Computed values

| formula | space group | system | method | remark | result |
|---|---|---|---|---|---|
| Mn_1 on Ti(0001) | - | - | RPBE | the same calculation in r2SCAN+rVV10 missed its lab check on barriers; functionals disagree on its spin | hopping diffusion barrier in the easiest direction 0.021 eV |
| β-Si3N4 | P63/m | Mg on Si's site next to Si on N's site, on the N site with 3 Si neighbours at a mean 1.74 Å, net spin 0 μB at charge -1 and 1 μB at charge -2, in a metastable form at charge -1 | DD-r2SCAN | such values missed their lab check | vertical emission energy if radiative (electron capture at charge -1) 1.03 eV; vertical photoionization energy (electron release from charge -2) 3.77 eV; vertical emission energy if radiative (hole capture at charge -2) 3.18 eV; vertical photoionization energy (hole release from charge -1) 5.92 eV |
| pseudomorphic Al0.25Ga0.75N on GaN(0001) | - | Ga atom (bonded to 1 H at 1.84 Å and 4 N at 1.98 to 2.04 Å; bonded to the added H; 4.2 Å into the Al0.25Ga0.75N from the interface at the Ga face (0001) of GaN) at interstitial H (charge -1; 4.8 Å into the Al0.25Ga0.75N from the interface at the Ga face (0001) of GaN) in a stack | PBEsol ΔSCF on HSE06 geometries | atoms' shifts narrowly missed their lab check; one small model of the interface; the alloy is an ordered stand-in | core-level Ga 2p binding-energy shift (relative to the same atom without the defect) -0.67 eV; initial-state part of the Ga 2p shift (relative to the same atom without the defect) -0.65 eV; final-state (screening) part of the Ga 2p shift (relative to the same atom without the defect) -0.02 eV |
| Al2O3 on the As-terminated GaAs(001) surface | - | As atom (bonded to 1 As at 2.51 Å and 2 Ga at 2.52 to 2.56 Å; 0.0 Å from the defect's centre; 0.8 Å into the GaAs from the interface) at an As dangling bond (backed by two Ga) (charge +1; 0.8 Å into the GaAs from the interface) in a stack | PBEsol ΔSCF on HSE06 geometries | atoms' shifts narrowly missed their lab check; one small model of the interface | core-level As 3d binding-energy shift (relative to the mean line inside the GaAs without the defect) 0.42 eV; initial-state part of the As 3d shift (relative to the mean line inside the GaAs without the defect) 0.48 eV; final-state (screening) part of the As 3d shift (relative to the mean line inside the GaAs without the defect) -0.06 eV |
| surface reaction SiH4* → SiH3* + H* on silicon-terminated Mo3Si(110) precovered with 3.0 CO/nm² | - | 1.35 nm² cell | r2SCAN+rVV10//rev-vdW-DF2 | not checked against measurements | reaction energy (each species adsorbed separately) 0.06 eV |
| OH-terminated 4H-SiC(0001) (one OH per surface Si atom) | - | band of the O-H stretch of hydrogen-bonded OH bonded to Si (the 3rd highest in wavenumber of 3 such; one mode per cell) at the reacting site after the step O-H* + HfCl4 → O-HfCl3* + HCl, 1.0 nm² cell | PBEsol | not checked against measurements; an idealized termination; the product may have lower forms | infrared intensity (per cell, field normal to the surface) 250 km/mol |
| clean wurtzite ZnO(10-10) surface | - | etch step *OH + *OH → *O + H2O(g) (H2O forming from OH and a neighbouring OH; once the site has reacted with 2 HBr), 1.34 nm² cell | r2SCAN+rVV10 | not checked against measurements; a higher saddle may lie on the way; includes a rearrangement after desorption; the initial surface may have a lower form | overall barrier (largest rise from any state to a later one, desorption included) 2.23 eV |
| H-terminated Si(110) with one H per top-layer Si atom | - | etch step (*Si)(*SiH)2SiBr + Br(g) → (*SiH)2SiBr2 + *Si• (Br• breaking the Si-Si back bond), 1.25 nm² cell | r2SCAN+rVV10 | this method missed its lab check on barriers; a barrierless path may exist; a lower path may exist; semilocal DFT tends to lower or remove radicals' barriers; the etchant has already bound at the start; the saddle covers only part of the step; the saddle may be that of another motion | reverse barrier 0.71 eV |
| hexagonal gallium(III) nitride | - | complex formed by phosphorus substituting for nitrogen and iron substituting for gallium (P_{N}–Fe_{Ga}), charge 0, C3v symmetry, atom: the defect's P, with 3 Ga and 1 Fe as neighbours | r2SCAN | - | on-site force constant (stiffest axis, with all other atoms held) 20.0 eV/Å²; on-site force constant (middle axis, with all other atoms held) 19.8 eV/Å²; on-site force constant (softest axis, with all other atoms held) 19.0 eV/Å² |
| Ir(CH2CHCH2)3(ads) → Ir(CH2CHCH2)2(ads) + CH2CHCH2(ads) on O-covered Ir(111), initial O coverage 7.4 atoms nm⁻² | - | 1.61 nm² cell | optB88-vdW//rev-vdW-DF2 | the same calculation in rev-vdW-DF2 missed its lab check on clean surfaces' barriers; any barrier to entering the layer is left out | energy of the transition state relative to the gas-phase reactant -1.10 eV |
| amorphous In-Ga-Zn-O (In:Ga:Zn = 1:3:2) | - | O atom (bonded to 2 Ga and 1 Zn; 2.93 Å from the defect) at interstitial H (charge -1; as a hydroxyl; nearest metals Ga at 2.3 Å, Zn at 2.4 Å, Zn at 2.7 Å, In at 2.8 Å and Ga at 2.8 Å) | LAK on r2SCAN geometries | such values missed their lab check; a learned potential made the glass; metals trap two of the electrons, and in HSE06 such forms are almost never as stable as charge +1; includes a lasting rearrangement of the glass | quadrupole coupling C_Q of ¹⁷O 4.62 MHz |
| rutile GeO2 | P42/mnm | Sb on Ge's site next to Si on Ge's site, charge +1, atom: Si with 6 O at 1.76 to 1.85 Å, part of the defect | PBEsol ΔSCF on r2SCAN geometries | such values missed their lab check; the frozen core may make Si's shifts 10 to 20% too large | core-level Si 2p binding-energy shift (relative to Si on Ge's site at charge 0) 0.37 eV |
| Ga2O3 (amorphous) | - | Ga atom (bonded to 4 O; to 5 O without the defect; 2.49 Å from the defect) at an O vacancy (charge +2; the missing O was bonded to 4 Ga; nearest metals Ga at 2.0 Å, Ga at 2.1 Å, Ga at 2.5 Å, Ga at 2.7 Å and Ga at 3.1 Å) | r2SCAN | not checked against measurements; a learned potential made the glass; without the cell's charged background, about 0.2 eV higher per unit of positive charge; with the core hole its sign may differ | initial-state Ga 1s binding-energy shift (relative to its element's mean in the defect-free film) 0.15 eV; initial-state Ga 1s binding-energy shift (relative to the same atom without the defect) 0.25 eV |
| Si–Si bond scission by HF2⁻ in water for the silicon model cluster SiH2(SiH3)–SiH3 | - | 6 further explicit waters, etchant at 1 mol/L, associative path | ωB97M-V/C-PCM//B3LYP-D4 | this method missed its lab check; the change with temperature is unreliable; rough, as its top isn't a saddle | log10 of the Eyring rate per bond in s⁻¹ (80 °C, 1 mol/L of etchant) -5.0 |
| amorphous phase of Al2SiO5 | - | reaction Al-O + H2 → Al-H + H-O of one molecule with one Al-O bond, at one 1.74 Å bond picked as typical, with the attacked Al bonded to 4 O, and the leaving O to 3 Al at angles of 100° and 129° to the bond | PBE0-D3(BJ) on r2SCAN+rVV10 geometries | a learned potential made the glass; the attacked bond doesn't fully break; a higher saddle may lie on the way | theoretical gap of the cell at Γ (at the transition state) 6.19 eV |
| aqueous [LaF2(OH)(H2O)5] | - | distorted square antiprismatic, singlet | ωB97M-V/SMD//B3LYP-D4 with no outer waters | - | Wiberg bond order from La to F 0.53; Wiberg bond order from La to hydroxide 0.32; lowest Wiberg bond order from La to water 0.14; highest Wiberg bond order from La to water 0.24 |
| solid Re(C5HMe4)O3 (C5HMe4 has SMILES Cc1c(C)c(C)[cH-]c1C) | - | molecular crystal, space group P21/c | rev-vdW-DF2 | this method missed its lab check on differences between like compounds | change in zero-point energy on sublimation -3.9 kJ/mol |
| one lead atom adsorbed on a 1T-phase PtS2 monolayer | - | - | transition-state theory on PBEsol with r2SCAN+rVV10's prefactor | the same calculation in r2SCAN+rVV10 missed its lab check on barriers; only a scale, as the barrier is under 3 kT | rate per path of hopping in the easiest direction (25 °C) 1.4e+11 s⁻¹; rate per path of hopping in the easiest direction (100 °C) 2.4e+11 s⁻¹; rate per path of hopping in the easiest direction (250 °C) 4.2e+11 s⁻¹; rate per path of hopping in the easiest direction (400 °C) 5.8e+11 s⁻¹ |
| HfSiO4 | I41/amd | Cu on Hf's site, charge -3, atom: Si with 4 O at 1.59 to 1.65 Å, 3.0 Å from the defect | HSE06 ΔSCF on r2SCAN geometries | such values missed their lab check; the frozen core may make Si's shifts 10 to 20% too large | core-level Si 2p binding-energy shift (relative to the perfect crystal) -1.38 eV |
| hydroxylated monoclinic HfO2(-111) with 2.3×10¹⁴ cm⁻² terminal and 2.3×10¹⁴ cm⁻² bridging OH groups | - | reaction O-H* + MoCl5 → O-MoCl4* + HCl (first ligand exchange), 1.31 nm² cell | r2SCAN+rVV10 | this method missed its lab check on barriers; a higher saddle may lie on the way; a lower path may exist; other bonds change too | activation barrier (from the adsorbed state) 1.33 eV |
| interstitial In atom in the vicinity of the a-HfO2/a-InGaZn4O7 interface | - | 6.0 Å into the amorphous HfO2 from interface 1, bonded to 6 O at charge +3, bonded to 1 Hf + 3 O at charge +1 | HSE06 | one site in one model; one charge is only metastable; this method missed its lab check | transition level above valence band of amorphous InGaZn4O7 (+3/+1) 3.67 eV; transition level below conduction band of amorphous InGaZn4O7 (+3/+1) -1.20 eV; transition level above valence band of amorphous HfO2 (+3/+1) 3.55 eV; transition level below conduction band of amorphous HfO2 (+3/+1) 2.01 eV |
| h-BN | P63/mmc | C on N's site next to a vacancy of N, at the measured lattice, charge +1, spin 1/2, about Cs symmetry, nucleus: N with 3 B at 1.41 to 1.49 Å, 2.5 Å from the atom with the most spin | r2SCAN on HSE06 geometries | - | quadrupole coupling eQVzz/h of ¹⁴N -0.76 MHz; net spin on the atom (in its Voronoi cell) 0.061 electrons |
| SiHCl2 adsorbed on Si-terminated NbSi2(10-12) precovered with 13.7 Si per nm² | - | 1.53 nm² cell | rev-vdW-DF2 | the surface itself rearranges; the layer has a lower arrangement that the search missed | net Bader charge on the adsorbate -0.23 e; work function change on adsorption 0.24 eV; highest harmonic wavenumber of the adsorbate 2158 cm-1 |
| grain-boundary diffusion of Co along the (10-13)[1-210] symmetric tilt boundary of hcp Ru | - | - | RPBE | the same calculation in r2SCAN missed its lab check | activation energy including any defect formation (along [1-210]) 2.91 eV; activation energy including any defect formation (along [30-3-2]) 4.41 eV; activation energy in the easiest direction minus the bulk's -1.68 eV; activation energy in the easiest direction minus the bulk's, plus the segregation energy -1.94 eV |
| decomposition of Si3H8* to SiH3SiH2SiH2* + H* over Ni/Si-terminated NiSi(111) in the presence of coadsorbed CO (8.6 nm⁻²) | - | 1.16 nm² cell | RPBE//rev-vdW-DF2 | the surface itself rearranges; the layer rearranges into a higher form than its reference, and a lower one may exist; the saddle is mainly another motion than the bond's breaking; it binds differently on the clean surface | energy of the transition state less that on the clean surface, both relative to the gas 1.48 eV |
| cubic indium sesquioxide | - | boron substituting for indium (B_{In}), C2-symmetric In site, charge +3, 1 unpaired electron, B relaxed off the site | PBEsol (partly with r2SCAN force constants) + T-matrix | not checked against measurements; the defect's scattering is probably a little low; a charged defect's resonance can depend on the cell's size; leaves out scattering by the defect's spin or reorientation; rough, as an atom is too loosely held to be harmonic | lowest resonant phonon-scattering frequency (sharp or broad, from the scattering phase shifts) 1.8 THz |
| outward diffusion of N at the W(110) surface | - | the most weakly bound atom of an adsorbed layer of 10.5 N atoms/nm² (6 per cell), with the others left on the surface, from its most stable site 2.15 to 4.3 Å deep to that up to 2.15 Å deep | rev-vdW-DF2 | not checked against measurements | overall barrier (without zero-point energy) 1.24 eV; zero-point correction to the barrier -0.02 eV; rate prefactor (300 °C) 6.8e+12 s⁻¹ |
| indium gallium oxide (amorphous, 1 In per 5 Ga) | - | O atom (bonded to 2 In and 1 Ga at 1.84 to 2.17 Å), defect-free, quenched sample 5 | LAK on r2SCAN geometries | such values missed their lab check; a learned potential made the glass | quadrupole coupling C_Q of ¹⁷O -2.99 MHz |
| SiGe (space group F-43m) doped with 7.3×10²⁰ cm⁻³ V occupying 3.12% of the Ge sublattice | - | ordered alloy, periodic array of neutral dopants, at the undoped r2SCAN lattice, no spin-orbit coupling | HSE06 on r2SCAN geometries | not checked against measurements | energy of the conduction valley at L relative to the band edge (undoped host) 0.427 eV; change on doping in the energy of the conduction valley at L relative to the band edge 0.014 eV |
| amorphous In-Ga-Zn-O (In:Ga:Zn = 3:1:2) | - | In atom (bonded to 6 O; 3.72 Å from the defect) at an O vacancy with one H 2.3 Å away (charge -1; as H on metal; the missing O was bonded to 3 In and 1 Ga; the metals nearest to the vacant site are Ga at 1.8 Å, In at 2.1 Å, In at 2.3 Å, In at 2.7 Å and Zn at 3.0 Å) | r2SCAN | such values missed their lab check, which had only other elements; a learned potential made the glass; the structure isn't a minimum in HSE06; it may ionize in a larger cell; metals trap two of the electrons, and in HSE06 such forms are almost never as stable as charge +1 | quadrupole coupling C_Q of ¹¹⁵In -294 MHz; field-gradient asymmetry η 0.47 |
| gaseous SiH3(NC4H8) | - | name: (pyrrolidino)silane | G0W0@ωB97X-D3(BJ)//ωB97X-D3(BJ) | not checked against measurements | binding energy of occupied level 16 (counted from the highest, with levels of like energy grouped) 23.4 eV; binding energy of occupied level 17 (counted from the highest, with levels of like energy grouped) 24.1 eV; binding energy of occupied level 18 (counted from the highest, with levels of like energy grouped) 28.2 eV |
| SnSSe/ZrSe2 van der Waals bilayer in AbC CbA stacking, upper SnSSe layer with Se facing ZrSe2, S facing vacuum and Sn in between | - | sites lettered from the bottom, anions in capitals, strained to a common lattice | rev-vdW-DF2 | not checked against measurements | electrostatic potential step (vacuum above minus below) -243.0 mV |